The (11-20) face of ordered In<sub>0.5</sub>Ga<sub>0.5</sub>N in No. 156 (10.1 Å thick) was studied in r²SCAN+rVV10, where its ionization potential equals 5.58 eV.

Within PBE, the (0 1 0) face of ordered Hf<sub>0.5</sub>Zr<sub>0.5</sub>Se<sub>2</sub> in No. 11 (7.9 Å thick) is found to have an electron affinity of 4.43 eV.

Within HSE06@PBE, a neutral O vacancy (10-fold site) in HfZrO4 in P-4m2 (under +2.4% of biaxial strain in the (001) plane, 48-atom cell) is found to have a calculated widest gap near the Fermi level of 3.446 eV and a calculated gap between filled and empty levels of 1.975 eV.

Ta2NbN3 in R32 was studied in PBEsol (remark: doubtful: it includes the strain energy of another functional's geometry), where its formation energy equals -1.38 eV/atom.

Within rSCAN, the (11-20) surface of Al2PAs in R3m (5.9 Å film) is found to have an ionization potential of 5.71 eV.

Within PBE, the (1 1 0) face of rock-salt tin telluride in No. 225 (4.5 Å thick) is found to have a surface energy of 0.15 J/m2.

The (1 1 0) face of ordered Ta<sub>0.5</sub>Nb<sub>0.5</sub>Ru in No. 123 (8.7 Å thick) was studied in PBE, where its density of states within about 0.2 eV of the Fermi level equals 1.043 states/eV per atom.

A slab cut parallel to the (001) plane of Pd (palladium) (thickness ≈ 14 Å, Cu substituted for the outermost Pd) was studied in PBE, where its spin polarisation near the Fermi level equals -25.52 %.

V<sub>N</sub> (q = 0) in WN (tungsten mononitride) in No. 156 (simulation box of 36 atoms) was studied in r2SCAN, where its density of states within about 0.4 eV of the Fermi level equals 0.634 states/eV per atom.

The (0 1 0) face of Ge<sub>2</sub>SiN<sub>4</sub> in No. 11 (6.0 Å thick) was studied in vdW-DF-C09, where its electron affinity equals 4.76 eV.

A slab cut parallel to the (0001) plane of Li (lithium) (thickness ≈ 10 Å, Sc substituted for the outermost Li) was studied in PBE, where its density of states within about 0.2 eV of the Fermi level equals 1.359 states/eV per atom.

In<sub>3</sub>GaSe<sub>3</sub>S in No. 156 was studied in r²SCAN+D3(BJ), where its lattice constant a equals 3.913 Å and its lattice constant c equals 16.55 Å.

Within r2SCAN, As<sub>Si</sub> (next to 5 Si, 1 Ta and 4 W) in TaW<sub>3</sub>Si<sub>8</sub> in No. 69 (1 out of 16) is found to have a density of states within about 0.4 eV of the Fermi level of 0.185 states/eV per atom.

A two-dimensional crystal of TiS<sub>2</sub> (titanium disulfide) in No. 164 (3L) was studied in PBE+D3(BJ) (remark: doubtful), where its density of states within about 0.2 eV of the Fermi level equals 0.146 states/eV per atom.

N<sub>i</sub> (q = 0) in YSc<sub>2</sub>Al<sub>3</sub>N<sub>6</sub> in No. 5 (simulation box of 36 atoms) was studied in PBEsol, where its largest shift of a host atom equals 0.650 Å.

The (0 1 0) face of TiTaSi<sub>4</sub> in No. 38 (7.1 Å thick) was studied in r2SCAN, where its surface energy equals 1.88 J/m2.

Within PBEsol, V<sub>K</sub> (q = 0) in face-centered cubic potassium (vs. pure elements, 27 atoms/cell) is found to have a formation energy of 0.31 eV. As measured, K (bcc, Im-3m) has a vacancy formation energy of 0.34 eV.

Within revTPSS, CoCu in P4/mmm is found to have a magnetic moment of 0.90 μB/atom.

Within vdW-DF-cx, double perovskite LiLa<sub>2</sub>TaO<sub>6</sub> (remark: doubtful) is found to have a hole mass (harmonic mean over directions) of 2.259 m_e.

NiFe in No. 166 was studied in PBE, where its density of states within about 0.2 eV of the Fermi level equals 0.830 states/eV per atom, its mean Fermi velocity equals 3.697 10⁵ m/s, its spin polarisation near the Fermi level equals -56.49 % and its largest spin moment on one atom equals 2.512 μB. When Fe0.5Ni0.5 (alloy, Fm-3m) is measured, the ordered moment is 2.6 μB (for Fe, neutron diffraction and magnetometry).

Sn substituting for In in InGa3Se3S in P3m1 (1 in 4) was studied in PBE+D3(BJ) (remark: doubtful), where its net spin moment of the cell equals 0.094 μB and its largest spin moment on one atom equals 0.005 μB.

The (1 0 0) face of B11 TiAg (5.7 Å thick) was studied in r2SCAN, where its work function equals 3.59 eV.

Within PBEsol, the (110) surface of LiRuGa2 in Fm-3m (8.6 Å film) is found to have a work function of 4.33 eV.

Within PBEsol+U+D3, the (1 0 0) face of LaCuOS (lanthanum copper oxysulfide) in No. 129 (4.0 Å thick) is found to have an ionization potential of 4.66 eV.